DFT results

r2SCAN run on Ca6Ag5Bi (#71) finished: elastic constant (C11) = 70.8 GPa, elastic constant (C12) = 30.7 GPa, elastic constant (C13) = 23.0 GPa, elastic constant (C22) = 67.5 GPa, elastic constant (C23) = 25.2 GPa, elastic constant (C33) = 68.7 GPa
r2SCAN run on Sc3Rh4Sb (#166) (remark: elastically unstable) finished: elastic constant (C11) = 225 GPa, elastic constant (C12) = 140 GPa, elastic constant (C13) = 115 GPa, elastic constant (C33) = 237 GPa, elastic constant (C44) = -7.3 GPa, elastic constant (C14) = -37.5 GPa
r2SCAN+rVV10 run on La5AlTe4 (#87) finished: elastic constant (C11) = 122 GPa, elastic constant (C12) = 30.2 GPa, elastic constant (C13) = 12.8 GPa, elastic constant (C33) = 145 GPa, elastic constant (C44) = 16.1 GPa, elastic constant (C66) = 32.3 GPa
r2SCAN run on Ca4Ag2Ga (#166) finished: elastic constant (C11) = 60.0 GPa, elastic constant (C12) = 23.1 GPa, elastic constant (C13) = 17.9 GPa, elastic constant (C33) = 54.6 GPa, elastic constant (C44) = 18.8 GPa, elastic constant (C14) = 2.3 GPa
r2SCAN+rVV10 run on TcC4H6S4 (#12) finished: elastic constant (C44) = 3.7 GPa, elastic constant (C55) = 14.8 GPa, elastic constant (C66) = 2.6 GPa, elastic constant (C15) = 0.8 GPa, elastic constant (C25) = 0.8 GPa, elastic constant (C35) = -2.3 GPa
r2SCAN run on Ir4Cu2B3 (#38) finished: elastic constant (C44) = 83.1 GPa, elastic constant (C55) = 97.0 GPa, elastic constant (C66) = 112 GPa
r2SCAN run on Ba7In(BO3)6 (#148) finished: elastic constant (C11) = 89.5 GPa, elastic constant (C12) = 36.7 GPa, elastic constant (C13) = 53.1 GPa, elastic constant (C33) = 135 GPa, elastic constant (C44) = 28.8 GPa, elastic constant (C14) = -5.3 GPa
r2SCAN run on Ca2Mg3Pt2Ga (Cm) finished: elastic constant (C46) = 4.7 GPa
r2SCAN run on Sc6Cu5Ag (#65) finished: elastic constant (C44) = 49.8 GPa, elastic constant (C55) = 49.8 GPa, elastic constant (C66) = 31.4 GPa
r2SCAN+rVV10 run on Cd4Te3Se (#160) finished: elastic constant (C11) = 67.2 GPa, elastic constant (C12) = 35.3 GPa, elastic constant (C13) = 31.6 GPa, elastic constant (C33) = 71.4 GPa, elastic constant (C44) = 11.8 GPa, elastic constant (C14) = 5.6 GPa
r2SCAN+U run on BaCr2(P2O7)2 (#2) finished: elastic constant (C44) = 45.8 GPa, elastic constant (C55) = 39.0 GPa, elastic constant (C66) = 53.9 GPa, elastic constant (C14) = -1.2 GPa, elastic constant (C15) = 6.8 GPa, elastic constant (C16) = 5.8 GPa
r2SCAN run on Fe3Ir5 (#65) finished: elastic constant (C11) = 395 GPa, elastic constant (C12) = 223 GPa, elastic constant (C13) = 224 GPa, elastic constant (C22) = 407 GPa, elastic constant (C23) = 190 GPa, elastic constant (C33) = 407 GPa
r2SCAN run on Sc(BF4)3 (P63/m) finished: elastic constant (C11) = 35.8 GPa, elastic constant (C12) = 13.6 GPa, elastic constant (C13) = 38.8 GPa, elastic constant (C33) = 123 GPa, elastic constant (C44) = 34.5 GPa
r2SCAN run on Tb2O3 (C2/m) finished: elastic constant (C44) = 40.5 GPa, elastic constant (C55) = 76.3 GPa, elastic constant (C66) = 97.8 GPa, elastic constant (C15) = 20.1 GPa, elastic constant (C25) = 19.1 GPa, elastic constant (C35) = -4.5 GPa
r2SCAN run on AgH3C5O3S (#2) finished: elastic constant (C44) = 15.6 GPa, elastic constant (C55) = 12.6 GPa, elastic constant (C66) = 4.0 GPa, elastic constant (C14) = -0.6 GPa, elastic constant (C15) = 5.0 GPa, elastic constant (C16) = 2.8 GPa
r2SCAN run on Fe3Rh2Ir3 (#47) finished: elastic constant (C44) = 168 GPa, elastic constant (C55) = 168 GPa, elastic constant (C66) = 178 GPa